Formula, Symmetry, Case, Method, Remark, Distance between the Zr-B neighbours that the load stretches most (at 24.5% shear strain) [Å], Distance between the Zr-B neighbours that the load stretches most (at 28% shear strain) [Å], Distance between the Zr-B neighbours that the load stretches most (at 31.5% shear strain) [Å], Distance between the Zr-B neighbours that the load stretches most (at 35% shear strain) [Å]
zirconium diboride, "P6/mmm, no. 191", "AlB2-type structure, in shear on (11-20) along [0001], other stresses relaxed", r²SCAN, past the first instability in r2SCAN, 2.891, 2.950, 3.012, 3.075